Ta3Nb3Sn2 (R32), (11-23) surface | r2SCAN | surface energy σ: 2.13 J/m^2
orthorhombic perovskite praseodymium indate | r2SCAN | ρ: 7.27 g/cm^3 | decomposition energy (negative if stable): -32 meV/atom
PuPb2 (No. 141) | r2SCAN, with independent particles | 248 nm k value of the film: 2.46 | film refractive index at 248 nm: 1.48
BiGaS3 (No. 11) | Boltzmann equation in r2SCAN+rVV10 | ratio of coherence conductivity κc to total lattice thermal conductivity κL at room temperature (BTE with the r2SCAN functional): 4.03 % | max/min LTC anisotropy at room temperature (DFT-r2SCAN + BTE): 6.73 | minimum principal component of κph(300 K) from the BTE at the r²SCAN level: 0.96 W m⁻¹ K⁻¹ | mean relative phonon linewidth at room temperature (BTE, r2SCAN): 2.76 % | average lattice thermal conductivity at room temperature from the Boltzmann transport equation with r2SCAN: 3.19 W m⁻¹ K⁻¹
MgHfN2 (I41/amd) | r2SCAN | bulk modulus K: 206 GPa
Ca2Zr3O8 (No. 12) | r2SCAN, quasi-harmonic to first order | mean linear thermal expansion coefficient at room temperature from r2SCAN: 7.6 ×10⁻⁶ K⁻¹ | mean αL (r²SCAN, 300–1000 K): 8.9 ×10⁻⁶ K⁻¹ | average Grüneisen parameter at room temperature (r2SCAN): 1.16 | thermal pressure coefficient αK_T at room temperature calculated with r²SCAN: 2.61 MPa/K
ScTe5 (No. 2) | HSE06 | calculated minimum vertical gap between the valence and conduction bands: 0.94 eV | ρ: 5.43 g/cm^3 | decomposition energy (negative if stable): 177 meV/atom
1T-GeS2 (P-3m1) | PBEsol, with the gap widened to HSE06's | electronic part of the relative permittivity after widening the bandgap to that of HSE06: 7.9 | static permittivity εs (HSE06-corrected band gap): 16.7
cubic aluminum nitride (No. 216), (110) face | r2SCAN | surface energy σ: 2.52 J/m^2
Ba2TeI2 (No. 164) | HSE06 | calculated minimum vertical gap between the valence and conduction bands: 3.63 eV
ScHfSn (No. 129), (001) face | r2SCAN | surface energy σ: 0.79 J/m^2
La2Rh6B (No. 225), (110) face | r2SCAN | surface energy σ: 1.63 J/m^2
KSnAs (P63mc) | r2SCAN | bulk modulus K: 29 GPa
double perovskite La2ZnIrO6, (100) face | r2SCAN | surface energy σ: 1.34 J/m^2
Zr3ZnS (No. 63) | r2SCAN | G: 39 GPa | tensile modulus: 106 GPa
HfTaNi6 (No. 187) | r2SCAN | ΔHf: -0.41 eV atom⁻¹